Simulation summary

According to transition-state theory on RPBE with PBEsol's prefactor, one adsorbed Hf atom at an A-type step (square, {100}-like step face) on Hf(0001) (remark: the same calculation in r2SCAN+rVV10 missed its lab check on barriers; the slab's magnetism may be an artefact; only a scale, as the barrier is under 3 kT) has a rate per path of hopping on the terrace (25 °C) of 6.8e+11 s⁻¹, a rate per path of hopping on the terrace (100 °C) of 7.4e+11 s⁻¹, a rate per path of hopping on the terrace (250 °C) of 8.1e+11 s⁻¹ and a rate per path of hopping on the terrace (400 °C) of 8.5e+11 s⁻¹.